Computed values

## trigonal Ag2La6SiGeS14 [P3]
r2SCAN meta-GGA results
density: 4.766 g/cc
nearest-neighbor distance averaged over all atoms: 2.450 Å
lattice parameter a: 10.49 Å
lattice parameter c: 5.845 Å
average distance between Si and its 4 nearest neighbours: 2.131 Å
average distance between Ge and its 4 nearest neighbours: 2.218 Å

## hexagonal SnGaAg6 [P-6m2]
r2SCAN meta-GGA results
density: 9.678 g/cc
nearest-neighbor distance averaged over all atoms: 2.908 Å
lattice parameter a: 5.915 Å
lattice parameter c: 4.732 Å
average distance between Ag and its 12 nearest neighbours: 2.937 Å

## monoclinic Pb2SeSO6 [Pm]
DFT (PBEsol) results
density: 6.870 g/cc
nearest-neighbor distance averaged over all atoms: 1.813 Å
lattice parameter a: 4.495 Å
lattice parameter b: 5.408 Å
lattice parameter c: 6.445 Å
cell angle beta (conventional cell): 106.5 °

## Co2BrCl5 [Amm2]
rev-vdW-DF2 results
density: 3.558 g/cc
nearest-neighbor distance averaged over all atoms: 2.258 Å
lattice parameter a: 5.653 Å
lattice parameter b: 10.26 Å
lattice parameter c: 6.033 Å
average distance between Cl and its 2 nearest neighbours: 2.242 Å

## cubic Ag4SO [P-43m]
DFT (PBE) results
density: 5.967 g/cc
nearest-neighbor distance averaged over all atoms: 2.136 Å
average distance between O and its 4 nearest neighbours: 2.097 Å
average distance between S and its 4 nearest neighbours: 2.329 Å

## tetragonal PbHf2SiO8 [I-4m2]
DFT (PBEsol) results
density: 8.142 g/cc
nearest-neighbor distance averaged over all atoms: 1.877 Å
lattice parameter a: 6.731 Å
lattice parameter c: 6.484 Å
average distance between Hf and its 4 nearest neighbours: 2.114 Å

## tetragonal NiCo3Fe8Mn4 [I4mm]
r2SCAN meta-GGA results
density: 7.757 g/cc
nearest-neighbor distance averaged over all atoms: 2.462 Å
lattice parameter a: 5.664 Å
lattice parameter c: 12.04 Å
average distance between Co and its 8 nearest neighbours: 2.465 Å
average distance between Ni and its 8 nearest neighbours: 2.479 Å

## monoclinic SnHf2S2Se4 [Cm]
r2SCAN+D3(BJ) results
density: 6.379 g/cc
nearest-neighbor distance averaged over all atoms: 2.595 Å
lattice parameter a: 13.98 Å
lattice parameter b: 3.719 Å
lattice parameter c: 8.893 Å
cell angle beta (conventional cell): 105.5 °

## Hf2Sn2SeS7 [P1]
DFT (PBEsol) results
density: 6.146 g/cc
nearest-neighbor distance averaged over all atoms: 2.547 Å
lattice parameter a: 5.933 Å
lattice parameter b: 6.368 Å
lattice parameter c: 6.426 Å
average distance between S and its 3 nearest neighbours: 2.581 Å

## triclinic W2CuLiNaO8 [P1]
DFT (PBE) results
density: 6.256 g/cc
nearest-neighbor distance averaged over all atoms: 1.899 Å
lattice parameter a: 5.222 Å
lattice parameter b: 5.583 Å
lattice parameter c: 6.119 Å
average distance between Li and its 5 nearest neighbours: 2.114 Å

## orthorhombic Ti2ZrHfO8 [Pmmm]
r2SCAN meta-GGA results
density: 5.886 g/cc
nearest-neighbor distance averaged over all atoms: 2.003 Å
lattice parameter a: 3.112 Å
lattice parameter b: 6.673 Å
lattice parameter c: 6.705 Å
average distance between Hf and its 6 nearest neighbours: 2.054 Å

## hexagonal Co2Pr2I [P6_3/mmc]
DFT (PBE) results
density: 7.121 g/cc
nearest-neighbor distance averaged over all atoms: 2.800 Å
lattice parameter a: 4.024 Å
lattice parameter c: 17.52 Å
average distance between Co and its 3 nearest neighbours: 2.323 Å

## cubic ordered Si0.5Sn0.125Ge0.375 [P-43m]
DFT (PBE) results
density: 3.989 g/cc
nearest-neighbor distance averaged over all atoms: 2.462 Å
lattice parameter a: 5.717 Å
average distance between Sn and its 4 nearest neighbours: 2.562 Å
average distance between Ge and its 4 nearest neighbours: 2.448 Å

## hexagonal Mg3Sr [P6_3/mmc]
r2SCAN meta-GGA results
density: 2.222 g/cc
nearest-neighbor distance averaged over all atoms: 3.283 Å
lattice parameter a: 7.193 Å
lattice parameter c: 5.355 Å
average distance between Sr and its 12 nearest neighbours: 3.569 Å
average distance between Mg and its 12 nearest neighbours: 3.473 Å

## La3Y3Nb2O14 [Pm]
r2SCAN meta-GGA results
density: 5.897 g/cc
nearest-neighbor distance averaged over all atoms: 2.106 Å
lattice parameter a: 6.539 Å
lattice parameter b: 7.645 Å
lattice parameter c: 6.570 Å
cell angle beta (conventional cell): 110.4 °

## tetragonal ordered Sc0.5Al0.5N [P4/mmm]
DFT (PBE) results
density: 4.075 g/cc
nearest-neighbor distance averaged over all atoms: 2.164 Å
average distance between Sc and its 6 nearest neighbours: 2.167 Å
average distance between Al and its 6 nearest neighbours: 2.167 Å